With r2SCAN+rVV10, we obtain for Ag<sub>5</sub>Cd<sub>3</sub> (space group Cmmm) an incompressibility of 99 GPa.
With r2SCAN, we obtain for NaIr<sub>2</sub>O<sub>6</sub> (space group P-31m) an incompressibility of 66 GPa.
With r2SCAN, we obtain for YCuIn (space group P-62m) an incompressibility of 83 GPa.
Calculations on Ag<sub>2</sub>MgGeO<sub>4</sub> (space group I-4) with r2SCAN yield an incompressibility of 103 GPa.